Computed values

orthorhombic FeNiRh4 in Pmmm
functional: DFT-r2SCAN
average QTAIM charge of Fe: 0.64 e
average QTAIM charge of Ni: 0.19 e
average QTAIM charge of Rh: -0.21 e